First-principles data

Formula	Symmetry	Method	Result
Zr3ScCd4	I4mm, tetragonal	r2SCAN	crystallographic density D_x 7.254 g/cm^3; average nearest-neighbor distance 3.064 Å; lattice constant a 4.563 Å; c 16.90 Å; mean distance d_avg of the 14 nearest atoms from the Cd site 3.281 Å
As3AlN4	R3m, rhombohedral	r2SCAN	crystallographic density D_x 3.952 g/cm^3; average nearest-neighbor distance 1.921 Å; lattice constant a 3.016 Å; c 49.26 Å; mean distance d_avg of the 4 nearest atoms from the As site 2.236 Å
AlB5Sb5As	Pm, monoclinic	r2SCAN	crystallographic density D_x 5.569 g/cm^3; average nearest-neighbor distance 2.241 Å; lattice constant a 6.559 Å; unit-cell edge length b 3.760 Å; c 9.249 Å; interaxial angle β in the conventional cell 90.44 °
InGa4P2Sb3	R3m, rhombohedral	r2SCAN	crystallographic density D_x 5.155 g/cm^3; average nearest-neighbor distance 2.498 Å; lattice constant a 4.213 Å; c 51.61 Å; mean distance d_avg of the 4 nearest atoms from the Sb site 2.635 Å
BiTeS	P1, triclinic	PBEsol	crystallographic density D_x 6.691 g/cm^3; average nearest-neighbor distance 2.639 Å; ⟨d_NN⟩ for S 2.521 Å; ⟨d_NN⟩ for Te 2.683 Å
Sc2HfN2	R-3m	PBEsol	crystallographic density D_x 7.095 g/cm^3; average nearest-neighbor distance 2.205 Å; lattice constant a 3.193 Å; c 23.57 Å; mean distance d_avg of the 6 nearest atoms from the Hf site 2.256 Å
Pb2SnNbO6	R3m, rhombohedral	r2SCAN	crystallographic density D_x 8.499 g/cm^3; average nearest-neighbor distance 2.084 Å; lattice constant a 5.870 Å; c 14.18 Å; mean distance d_avg of the 6 nearest atoms from the Sn site 2.135 Å
YBO3	P21/m	PBEsol	crystallographic density D_x 4.460 g/cm^3; average nearest-neighbor distance 1.540 Å; lattice constant a 3.902 Å; unit-cell edge length b 4.947 Å; c 5.991 Å; interaxial angle β in the conventional cell 108.0 °